According to HSE06 (relaxed in HSE06), amorphous InGaZnO4 with one O atom replaced by N (oxygen site, original nearest neighbors: Ga 1.83 Å, Zn 1.93 Å, Zn 1.96 Å) (remark: a learned potential made the glass; not checked against measurements, and a related check on crystals missed; one site in one model) has a (0/-1) CTL below the CBM of 0.68 eV and a (0/-1) CTL above the VBM of 1.95 eV.